Calculations on RhPtCa2O6 in No. 12 (at 300 kelvin) with r²SCAN yield a κ-weighted median phonon group velocity for transport along the most conductive direction of 2.8 km/s and a median lifetime of heat-carrying phonons along the direction of highest thermal conductivity of 9.3 ps.
With r2SCAN+rVV10, we obtain for TbKGeS4 in No. 4 (at 300 kelvin) a median phonon group velocity (heat-carrying modes, minimum-κ direction) of 1.2 km/s and a median τ of heat-carrying phonons along the direction of lowest κ of 12 ps.
With r2SCAN+U, we obtain for Ni2PdO4 in Cmmm (at 600 K) a κ-weighted median phonon group velocity for transport along the most conductive direction of 2.8 km/s and a median lifetime of heat-carrying phonons along the direction of highest thermal conductivity of 3.1 ps.
With r²SCAN, we obtain for HfMgN2 in No. 62 (at 600 kelvin) a κ-weighted median phonon group velocity for transport along the most conductive direction of 2.9 km/s and a median lifetime of heat-carrying phonons along the direction of highest thermal conductivity of 15 ps.
Calculations on RhCu2F6 in No. 58 (at 300 kelvin) with r²SCAN yield a median phonon group velocity (heat-carrying modes, minimum-κ direction) of 1.3 km/s and a median τ of heat-carrying phonons along the direction of lowest κ of 7.5 ps.
With r²SCAN, we obtain for PdSrTeO6 in No. 149 (at 300 kelvin) a κ-weighted median phonon group velocity for transport along the most conductive direction of 2.2 km/s and a median lifetime of heat-carrying phonons along the direction of highest thermal conductivity of 13 ps.
Calculations on Al2Ti5C3 in No. 166 (at 600 kelvin) with r²SCAN yield a κ-weighted median phonon group velocity for transport along the most conductive direction of 2.7 km/s and a median lifetime of heat-carrying phonons along the direction of highest thermal conductivity of 5.1 ps.
With r²SCAN, we obtain for ScGe2 in Cmcm (at 600 K) a median phonon group velocity (heat-carrying modes, minimum-κ direction) of 2.5 km/s and a median τ of heat-carrying phonons along the direction of lowest κ of 11 ps.
With r²SCAN, we obtain for CsSiP2O7F in No. 4 (at 300 kelvin) a κ-weighted median phonon group velocity for transport along the most conductive direction of 2.0 km/s and a median lifetime of heat-carrying phonons along the direction of highest thermal conductivity of 1.6 ps.
With r2SCAN+rVV10, we obtain for CdAs2 in I4122 (at 300 K) a κ-weighted median phonon group velocity for transport along the most conductive direction of 1.7 km/s and a median lifetime of heat-carrying phonons along the direction of highest thermal conductivity of 17 ps.
Calculations on FeNi3BaO8 in No. 12 (at 300 kelvin) with r2SCAN+U yield a median phonon group velocity (heat-carrying modes, minimum-κ direction) of 2.9 km/s and a median τ of heat-carrying phonons along the direction of lowest κ of 29 ps.
Calculations on Cr2MnSe6 in No. 12 (at 300 kelvin) with r2SCAN+rVV10 yield a κ-weighted median phonon group velocity for transport along the most conductive direction of 1.8 km/s and a median lifetime of heat-carrying phonons along the direction of highest thermal conductivity of 18 ps.
Calculations on CdPb2O2Cl2 in No. 12 (at 300 kelvin) with r2SCAN+rVV10 yield a median phonon group velocity (heat-carrying modes, minimum-κ direction) of 1.1 km/s and a median τ of heat-carrying phonons along the direction of lowest κ of 27 ps.
Calculations on BaCo(PO4)2 in R-3 (at 300 K) with r2SCAN+U yield a κ-weighted median phonon group velocity for transport along the most conductive direction of 2.2 km/s and a median lifetime of heat-carrying phonons along the direction of highest thermal conductivity of 4.8 ps.
Calculations on AgMnO2 in C2/m (at 300 K) with r2SCAN+U yield a κ-weighted median phonon group velocity for transport along the most conductive direction of 3.3 km/s and a median lifetime of heat-carrying phonons along the direction of highest thermal conductivity of 8.6 ps.
Calculations on UNCl (uranium nitride chloride) in No. 129 (at 600 kelvin) with r²SCAN yield a median phonon group velocity (heat-carrying modes, minimum-κ direction) of 1.0 km/s and a median τ of heat-carrying phonons along the direction of lowest κ of 7.7 ps.